Computed values

Formula & Symmetry & System & Theory & Remark & Result \\
\hline
Cu$_{3}$AgZn$_{2}$Si$_{2}$Te$_{8}$ & C2 & - & r2SCAN meta-GGA & - & minimum distance from Cu to its nearest neighbors 2.543 Å; longest Cu bond length in the first coordination shell 2.577 Å \\
YCuSTe & P21/c & - & HSE06 hybrid DFT & - & minimum distance from Cu to its nearest neighbors 2.298 Å; longest Cu bond length in the first coordination shell 2.677 Å \\
β-copper(II) pyroarsenate & - & - & r2SCAN meta-GGA & - & minimum distance from Cu to its nearest neighbors 1.919 Å; longest Cu bond length in the first coordination shell 1.982 Å \\
CuSn$_{2}$Sb$_{3}$ & Cm & - & r2SCAN meta-GGA & - & minimum distance from Cu to its nearest neighbors 2.532 Å; longest Cu bond length in the first coordination shell 2.569 Å \\
Ag$_{4}$CuNiSn$_{2}$ & Pm & - & r2SCAN meta-GGA & - & minimum distance from Cu to its nearest neighbors 2.658 Å; longest Cu bond length in the first coordination shell 3.244 Å \\
Ru$_{6}$CuRhAl$_{16}$ & C2/m & - & r2SCAN meta-GGA & - & minimum distance from Cu to its nearest neighbors 2.567 Å; longest Cu bond length in the first coordination shell 3.167 Å \\
AuPd2CuSn2 & P3m1 & +0.5% uniaxial strain along [1-100] & r2SCAN meta-GGA & doubtful: the cells may differ in a second way, such as a distortion that only some of them made, so their differences needn't come from the stated change & minimum distance from Cu to its nearest neighbors 2.653 Å \\
Sc$_{2}$CuAgO$_{4}$ & C2/m & - & r2SCAN meta-GGA & - & minimum distance from Cu to its nearest neighbors 1.862 Å; longest Cu bond length in the first coordination shell 1.863 Å \\
CuNb$_{13}$O$_{33}$ & C2/m & - & HSE06 hybrid DFT & - & minimum distance from Cu to its nearest neighbors 1.817 Å; longest Cu bond length in the first coordination shell 1.817 Å \\